First-principles data

Q: What does HSE06 + SOC give for the junction between Si$_{1-x}$Ge$_{x}$ (x = 0.90625) and GaAs$_{1-x}$Sb$_{x}$ (x = 0.25), strained to In$_{0.125}$Ga$_{0.875}$As (110)?
A: The valence-band offset (Si$_{0.09375}$Ge$_{0.90625}$ minus GaAs$_{0.75}$Sb$_{0.25}$) is 0.240 eV, the theoretical E$_{g}$(Si$_{0.09375}$Ge$_{0.90625}$) is 0.564 eV and the theoretical E$_{g}$(GaAs$_{0.75}$Sb$_{0.25}$) is 0.928 eV.

Task: estimate the HSE06 + SOC result for GaP0.6875Sb0.3125/GaAs on GaAs(001).
Answer: valence-band offset (GaP$_{0.6875}$Sb$_{0.3125}$ minus GaAs) 0.169 eV and theoretical E$_{g}$(GaAs) 1.30 eV

Task: estimate the a dielectric-dependent hybrid + SOC result for NaSbO3/PbSn0.25Ti0.75O3 on SrTiO3(001).
Answer: valence-band offset (NaSbO$_{3}$ minus PbSn$_{0.25}$Ti$_{0.75}$O$_{3}$) -1.88 eV, theoretical E$_{g}$(NaSbO$_{3}$) 3.31 eV and theoretical E$_{g}$(PbSn$_{0.25}$Ti$_{0.75}$O$_{3}$) 2.54 eV

Q: What does a dielectric-dependent hybrid + SOC give for the junction between SrSnO$_{3}$ and Sr$_{x}$Pb$_{1-x}$ZrO$_{3}$ (x = 0.5), strained to LaInO$_{3}$ (001)?
A: The valence-band offset (SrSnO$_{3}$ minus Sr$_{0.5}$Pb$_{0.5}$ZrO$_{3}$) is -1.38 eV, the theoretical E$_{g}$(SrSnO$_{3}$) is 3.94 eV and the theoretical E$_{g}$(Sr$_{0.5}$Pb$_{0.5}$ZrO$_{3}$) is 4.33 eV.

Q: What does a dielectric-dependent hybrid + SOC give for the junction between β-(Al$_{x}$Ga$_{1-x}$)$_{2}$O$_{3}$ (x = 0.125) and β-AlIn$_{x}$Ga$_{1-x}$O$_{3}$ (x = 0.5), strained to β-AlIn$_{0.5}$Ga$_{0.5}$O$_{3}$ (001) (remark: this method failed a lab check: barrier for holes)?
A: The valence-band offset (β-Al$_{0.25}$Ga$_{1.75}$O$_{3}$ minus β-AlIn$_{0.5}$Ga$_{0.5}$O$_{3}$) is 0.0447 eV.

Q: What does HSE06 + SOC give for the junction between In$_{0.25}$Ga$_{0.75}$As$_{0.8125}$P$_{0.1875}$ and In$_{x}$Al$_{1-x}$P (x = 0.4375), strained to GaAs (001)?
A: The valence-band offset (In$_{0.25}$Ga$_{0.75}$As$_{0.8125}$P$_{0.1875}$ minus In$_{0.4375}$Al$_{0.5625}$P) is 0.790 eV and the theoretical E$_{g}$(In$_{0.25}$Ga$_{0.75}$As$_{0.8125}$P$_{0.1875}$) is 1.17 eV.

Q: What does a dielectric-dependent hybrid + SOC give for the junction between PbTiO$_{3}$ and CaSnO$_{3}$, strained to Ba$_{0.5}$Pb$_{0.5}$TiO$_{3}$ (001)?
A: The valence-band offset (PbTiO$_{3}$ minus CaSnO$_{3}$) is 1.83 eV, the theoretical E$_{g}$(PbTiO$_{3}$) is 2.42 eV and the theoretical E$_{g}$(CaSnO$_{3}$) is 4.94 eV.

Q: What does HSE06 + SOC give for the junction between Al$_{x}$Ga$_{1-x}$N (x = 0.1875) and Al$_{x}$Ga$_{1-x}$N (x = 0.5), strained to Al$_{0.1875}$Ga$_{0.8125}$N (10$\bar{1}$0) (remark: this method failed a lab check: barrier for holes)?
A: The valence-band offset (Al$_{0.1875}$Ga$_{0.8125}$N minus Al$_{0.5}$Ga$_{0.5}$N) is 0.165 eV.